Task: estimate the r2SCAN result for a 2D slab of HfSn3Se3S5.
Answer: E_vac − E_CBM 5.7 eV

Q: What does r2SCAN give for monoclinic MgSnO2 (010) in P21/m (7.0 Å thin film)?
A: The E_vac − E_CBM is 2.7 eV.

Q: What does PBEsol give for rhombohedral ordered Ga0.75Al0.25As (11-20) in R3m (4.0 Å thin film)?
A: The E_vac − E_CBM is 3.7 eV.

Q: What does HSE06@PBE give for tetragonal Ba2SnO4 (001) in I4/mmm (20.2 Å thin film)?
A: The E_vac − E_CBM is 1.2 eV.

Task: estimate the r2SCAN result for trigonal SnSi2Ge3 (11-20) in P3m1 (6.0 Å layer with hydrogen surface passivation).
Answer: E_vac − E_CBM 3.1 eV

Q: What does PBE give for monoclinic Ba2MnO3 (001) in C2/c (12.7 Å thin film) (remark: not the ground state)?
A: The E_vac − E_CBM is 1.6 eV.

Q: What does HSE06 give for a (100)-oriented slab of GeTe (~12 Å thick) (remark: doubtful: this k-mesh is coarse for a metal)?
A: The E_vac − E_CBM is 3.6 eV.

Task: estimate the PBEsol result for rhombohedral ordered Sc0.75Al0.25N (11-20) in R-3m (6.2 Å thin film).
Answer: E_vac − E_CBM 2.7 eV

Q: What does WC give for the (100) surface of In2GaP3 in I-4m2 (8.1 Å film)?
A: The E_vac − E_CBM is 3.9 eV.

Task: estimate the r²SCAN+D3(BJ) result for the (100) surface of KLaHf2O6 in I-42m (11.4 Å film).
Answer: E_vac − E_CBM 1.9 eV

Task: estimate the PBEsol result for the (001) surface of CsSrBr3 in Pnma (4.0 Å film).
Answer: E_vac − E_CBM 2.2 eV

Q: What does PBE give for the (11-20) surface of SnGe3 in P3m1 (4.2 Å film, hydrogen-capped)?
A: The E_vac − E_CBM is 2.9 eV.

Task: estimate the PBE result for orthorhombic LiMgN (001) in Pnma (7.5 Å thin film).
Answer: E_vac − E_CBM 2.5 eV

Task: estimate the PBE+D3 result for a sheet of SnGeSe4 in P2/m (2 layers).
Answer: E_vac − E_CBM 5.7 eV

Task: estimate the PBEsol result for α-PbF2 (010) in Pnma (3.9 Å thin film).
Answer: E_vac − E_CBM 2.4 eV

Task: estimate the RPBE result for the (100) surface of SnSi2 in I-4m2 (8.3 Å film, hydrogen-capped).
Answer: E_vac − E_CBM 3.6 eV